Calculations on aluminum on the zirconium site in Zr<sub>3</sub>O<sub>3</sub>N<sub>2</sub> [Cm, #8] (2a (0.72, 0, 0.87)) with r2SCAN with HSE06 band edges (remark: further charges may be stable) yield a zero phonon line (electron capture at charge 0) of 3.43 eV, a relaxation energy (electron capture at charge 0) of 0.89 eV, a mean phonon energy (electron capture at charge 0) of 59 meV, a lower bound on the Huang Rhys factor (electron capture at charge 0) of 15.0, a classical barrier to nonradiative capture (electron capture at charge 0) of 1.81 eV and an emission peak if radiative (electron capture at charge 0) of 2.54 eV.